DFT results

A Nb-on-U substitution (10-fold site) in U3Al2Si3 [I4cm, No. 108] (site fraction 1/12) was studied in MS0, where its density of states within about 0.4 eV of the Fermi level equals 1.473 states/eV per atom.